DFT results

Crystal, System, Functional, Remark, Result
protolytic elimination of C2H6 from Al(C2H5)3 + HBr to form Al(C2H5)2Br in the gas phase, -, transition-state theory with Eckart tunneling on ωB97M-V//ωB97X-D3(BJ), "this method missed its lab check on rates; overstated, as the saddle lies below the reactants", "log10 of the reaction probability per collision (100 °C, high-pressure limit) -3.3; log10 of the reaction probability per collision (200 °C, high-pressure limit) -3.4; log10 of the reaction probability per collision (300 °C, high-pressure limit) -3.5; log10 of the reaction probability per collision (400 °C, high-pressure limit) -3.6"
RuCp2 adsorbed on bare 4H-SiC(11-20), associative (non-dissociative) adsorption at 0.93 nm⁻², r2SCAN+rVV10, "partly dissociated, with a bond stretched by over 18%", deformation energy of the surface 1.03 eV; deformation energy of the adsorbate 5.76 eV; interaction energy of the deformed adsorbate and surface -9.97 eV; nonlocal dispersion term of the adsorption energy -0.81 eV
amorphous In-Ga-Zn oxide (In:Ga:Zn = 3:2:1), "O atom (neighbours Ga at 1.78 Å (which has 4 O), In at 2.12 Å (5 O), In at 2.12 Å (6 O); 2.34 Å from the defect) at interstitial H (charge -1; as H on metal; nearest metals Ga at 1.6 Å, In at 2.3 Å, Zn at 2.7 Å, In at 2.8 Å and In at 3.3 Å)", r2SCAN meta-GGA, "not checked against measurements; a learned potential made the glass; usually not the lowest form at this charge; without the cell's charged background, about 0.2 eV higher per unit of positive charge; with the core hole its sign may differ", initial-state O 1s binding-energy shift (relative to its element's mean in the defect-free film) 0.07 eV; initial-state O 1s binding-energy shift (relative to the same atom without the defect) -0.29 eV
SiH4 adsorbed on Si-terminated CoSi2(111) precovered with 2.7 cyclopentadienyl (Cp) per nm², 1.49 nm² of surface per periodic cell, rev-vdW-DF2, this method missed its lab check on clean surfaces; the search may have missed a lower arrangement of the layer; the clean surface's cell may differ in width, change in adsorption energy from the clean surface (positive if weaker) -0.04 eV